Calculated properties

Task: estimate the r²SCAN+rVV10 result for Li₂PbTiCl₈ (P1̄).
Answer: energy separation between the two highest valence bands 0.42 eV

Task: estimate the r²SCAN+rVV10 result for Ba₂CdBiSb (Cmc2₁).
Answer: energy separation between the two highest valence bands 0.08 eV

Q: What does DFT-r2SCAN give for Ba2SrSn2O7 (I4/mmm)?
A: The energy separation between the two highest valence bands is 0.00 eV.

Q: What does DFT-r2SCAN give for Aurivillius-phase BaBi₂Nb₂O₉?
A: The energy separation between the two highest valence bands is 0.00 eV.

Q: What does r²SCAN+rVV10 give for BaTcO₄I (C2/m)?
A: The energy separation between the two highest valence bands is 0.61 eV.

Task: estimate the DFT-r2SCAN result for BaBeTh₂N₄ (Cmcm).
Answer: energy separation between the two highest valence bands 0.00 eV

Task: estimate the r²SCAN+rVV10 result for SrSnS₂ (Pmc2₁).
Answer: energy separation between the two highest valence bands 0.10 eV

Q: What does r²SCAN+rVV10 give for Cs2RbKBr4 (P2/m)?
A: The energy separation between the two highest valence bands is 0.00 eV.

Q: What does DFT-r2SCAN give for SrMgPH (R3̄m)?
A: The energy separation between the two highest valence bands is 0.02 eV.

Task: estimate the DFT-r2SCAN result for BaAu₂F₈ (I422).
Answer: energy separation between the two highest valence bands 0.00 eV

Task: estimate the r²SCAN+rVV10 result for Ag3Br2Cl3 (Cm).
Answer: energy separation between the two highest valence bands 0.01 eV

Task: estimate the DFT-r2SCAN result for BiCuOSe (P4/nmm).
Answer: energy separation between the two highest valence bands 0.00 eV

Task: estimate the r²SCAN+rVV10 result for SnO (I4/m).
Answer: energy separation between the two highest valence bands 0.99 eV

Q: What does r²SCAN+rVV10 give for K₂LiPaTe₄ (P2/m)?
A: The energy separation between the two highest valence bands is 0.02 eV.

Q: What does DFT-r2SCAN give for Sr₄Nb₂O₉ (P1̄)?
A: The energy separation between the two highest valence bands is 0.02 eV.

Q: What does r²SCAN+rVV10 give for NaAgGa2Cl8 (P-3)?
A: The energy separation between the two highest valence bands is 0.00 eV.

Q: What does r²SCAN+rVV10 give for Na3Sr3SbP2 (P-62m)?
A: The energy separation between the two highest valence bands is 0.22 eV.

Q: What does r²SCAN+rVV10 give for layered double perovskite Cs₄Bi₂CdCl₁₂?
A: The energy separation between the two highest valence bands is 0.14 eV.

Task: estimate the DFT-r2SCAN result for Cs₃AlGe₂O₇ (C2/c).
Answer: energy separation between the two highest valence bands 0.00 eV

Q: What does DFT-r2SCAN give for TlAcBi₂O₆ (R3)?
A: The energy separation between the two highest valence bands is 0.14 eV.

Task: estimate the DFT-r2SCAN result for CaB₂S₄ (P2₁/c).
Answer: energy separation between the two highest valence bands 0.00 eV

Task: estimate the r²SCAN+rVV10 result for Sr₂ZrSe₄ (Pbam).
Answer: energy separation between the two highest valence bands 0.29 eV

Task: estimate the r²SCAN+rVV10 result for RaSrBiI (R3m).
Answer: energy separation between the two highest valence bands 0.00 eV

Q: What does r²SCAN+rVV10 give for K₂Na₂HgP₂ (R3̄m)?
A: The energy separation between the two highest valence bands is 0.00 eV.